Computed values

PW91 run on ordered GeTe0.5S0.5, freestanding sheet finished: mixing enthalpy ΔH_mix with respect to GeTe and GeS in the same 2D structure = 21.26 meV per atom